Q: What does HISS + transition-state theory with r²SCAN prefactors give for substitutional F at the O site in low-density amorphous InGaZnO₄ (ρ = 4.75 g/cm³) (mean over sites) (remark: a learned potential made the glass; not checked against measurements; a lower hop is often missed; one hop doesn't show how mobile it is)?
A: The decimal logarithm of the per-second rate for F hopping to another site over the lowest barrier, charge +1, at 100 °C is -10.3, the decimal logarithm of the per-second rate for F hopping to another site over the lowest barrier, charge +1, at 250 °C is -3.5 and the decimal logarithm of the per-second rate for F hopping to another site over the lowest barrier, charge +1, at 400 °C is 0.2.

Q: What does DFT-HSE06 give for a defect pair of a vacancy on the Al sublattice and Zn on the Al site in corundum (Al₂O₃) (charge -1, spin 3/2, about C1 symmetry, nucleus: O with 3 Al at 1.82 to 2.01 Å and 1 Zn at 2.13 Å, 5.6 Å from the atom with the most spin) (remark: the ground state is unsure)?
A: The site-projected net spin of p character (PAW sphere) is 0.088 electrons.

Q: What does HSE06 on r²SCAN geometries give for interstitial He at the full screw dislocation core in Si [Fd3̄m] (Burgers vector 1/2⟨110⟩, line along ⟨110⟩, core structure: glide set, reconstructed with a double period, one defect per 15.4 Å of line) (remark: the same calculation in r2SCAN missed its lab check; the clean core has a lower form, which was corrected for)?
A: The segregation energy to the dislocation with E_F at VBM + 0.22 eV, sign chosen so that positive means attraction is 0.61 eV and the segregation energy to the dislocation with E_F at VBM + 0.95 eV, sign chosen so that positive means attraction is 0.61 eV.

Q: What does r²SCAN+rVV10 give for SiMe2(NMe2)2 adsorbed on bare Al(111) (coverage 0.91 per nm², intact)?
A: The change in work function on adsorption (ΔΦ) is -1.45 eV.

Task: estimate the r²SCAN+rVV10//rev-vdW-DF2 result for Ru(acac)2(CO)₂* → Ru(acac)(CO)₂* + acac* on Ru(101̄5) with 8.9 H nm⁻² preadsorbed (1.69 nm² cell, acac: acetylacetonate) (remark: the same calculation in rev-vdW-DF2 missed its lab check on clean surfaces' barriers; the barrier may be too high, as the path starts above the reactants' lowest state; the clean surface was searched harder than the layer; DFT didn't follow the whole path; it binds differently on the clean surface; the clean surface's value is doubtful).
Answer: ΔE_TS relative to the clean surface (gas-phase reference for both) 1.44 eV

Q: What does rev-vdW-DF2 give for the band of the torsion of OH bonded to Si (2 modes per cell) at the reacting site before the step O-HfCl3* + glycol → O-HfCl2(OCH2CH2OH)* + HCl (earlier: HfCl4 binds at O-H and loses Cl as HCl) on alpha-cristobalite SiO₂ (101) surface carrying 4.9 × 10¹⁴ single silanols/cm² (1.6 nm² cell) (remark: such values missed their lab check in r2SCAN+rVV10; less sure, as it couples to atoms that were held)?
A: The intensity-weighted ⟨ν̃_harm⟩ is 501 1/cm.

Q: What does r²SCAN+rVV10//rev-vdW-DF2 give for splitting of SiF₂CH₃* into co-products CH₃* and SiF₂* on the (111) face of platinum (remark: not checked against measurements)?
A: The ΔE of reaction with adsorbates at infinite separation is -0.51 eV.

Task: estimate the r²SCAN ΔSCF on HSE06 geometries result for an Al atom (bonded to 5 O at 1.82 to 1.92 Å; 4.6 Å from the defect's centre; 2.2 Å into the amorphous Al2O3 from the interface) at an O vacancy with added H (charge +3; 2.6 Å into the amorphous Al2O3 from the interface) in a stack of amorphous Al2O3 on amorphous InGaZn4O7 (remark: atoms' shifts narrowly missed their lab check; one small model of the interface; includes a wider rearrangement of the stack; atoms move off their sites; the passivant doesn't stay bonded at the defect; the frozen core made Al's shifts 12% off in test molecules).
Answer: Al 2p core-electron binding energy shift (ΔCEBE), zeroed at the interior average of the amorphous Al₂O₃ film without the defect 0.53 eV